First-principles data

Crystal & Case & Theory & Remark & Result \\
\hline
Si (elemental silicon) & Ti interstitial ($\mathrm{Ti_{i}}$), overall spin moment 2 μB when the defect charge is +2, 3 μB when it is +1 & HISS & this level is far from its measurements; such barriers missed their lab check, and real ones can be far lower & Marcus barrier height for hole trapping at the defect with charge +1 0.27 eV \\
baddeleyite-type hafnium dioxide & substitutional S on the O site ($\mathrm{S_{O}}$), at the O site with 3 Hf neighbors (average distance 2.08 Å), spin moment 0 μB in the +6 charge state and 1 μB in the +5 charge state, with the +6 charge state in a metastable structure & DFT-HSE06 & it has rearranged away from the named sites; the same atoms are lower as another defect; one charge is never the lowest (negative U); an unsure charge correction; other motions may carry the capture; one vibration describes it poorly; such barriers missed their lab check, and real ones can be far lower & Marcus-theory energy barrier to electron capture, initial charge +6 0.52 eV \\